formula & space group & case & method & remark & result \\
\hline
Ba4Zn2Sb3P & Cm, #8 & - & hybrid DFT (HSE06) & - & calculated band gap E_g 0.95 eV \\
BaBiO2I & I4mm, #107 & +4.5% shear strain between [100] and [001] & DFT (PBEsol) & - & strain energy per atom 2.304 meV atom⁻¹; shear component of the stress tensor 0.696 GPa \\
BaVNiAs2 & I-4m2, #119 & - & DFT (PBEsol) & - & transverse elastic wave velocity in the polycrystal 2.430 km/s; Debye temperature (elastic) 295.7 K \\
CaNa2S2 & P-3m1 & - & rev-vdW-DF2 & without LO-TO splitting & highest-frequency Γ mode without LO–TO splitting 248 cm⁻¹ \\